r2SCAN predicts that Ni6Rh7 (R-3m, rhombohedral) has a V/N of 14 A^3/atom.

r2SCAN gives InSnSb (Imm2, orthorhombic) an Ep,mid/Ep,max of the three principal plasma energies of 0.96, an integrated solar absorptance A_sol of an optically flat surface of 22 %, a luminous transmittance in daylight (200 nm film) of 0.00 %, a localised surface plasmon Q factor (−ε1/ε2) for 555 nm light of 0.99, a R(555 nm) of 77 % and a reflectance difference between polarizations at 555 nm of 4 points.